DFT results

Crystal  Symmetry  Functional  Remark  Heat of formation [eV/atom]  expt.
BaLaZr2O6  P4/mmm  DFT-r2SCAN  -  -3.48  -
In4NP2As  Pm  PET-MAD-S 1.6 (machine-learned potential)  -  -0.21  -
MgGa2  P6/mmm  LAK  -  -0.04  MgGa2 (phase not stated): formation enthalpy -27.72 kJ/mol (derived from measured fusion and liquid mixing enthalpies, fusion and mixing calorimetry)
MgAlAsO  Pca21  optPBE-vdW  -  -1.61  -
ordered Cd0.8Mg0.2Se0.4Te0.6  Imm2  r²SCAN+rVV10  -  -0.69  -
HfTa2Mo  P4/mmm  WC  -  -0.03  -
Pb3PO4F3  P1  DFT (LDA)  doubtful: it includes the strain energy of another functional's geometry  -2.21  -
fergusonite YNbO4  C2/c  DFT-r2SCAN  -  -3.53  -
Rh4NiAu  P4/mmm  r²SCAN+rVV10  -  0.11  -
Zr3Ti3Ga2P  P-62m  DFT-HSE06  -  -0.84  -
CoNiO3  R-3  DFT-PBEsol  -  -1.00  -
MgCaS2  R-3m  PET-OMat-S (machine-learned potential)  -  -1.77  -
PbCdSTe  R3m  DFT (LDA)  -  -0.38  -
In2AlP2As  P-3m1  DFT (LDA)  doubtful: it includes the strain energy of another functional's geometry  -0.14  -
PbSnSeTe  R3m  PET-MAD-S 1.6 (machine-learned potential)  -  -0.47  -
InGa2Al3N6  P3m1  PET-OMat-S (machine-learned potential)  -  -0.84  -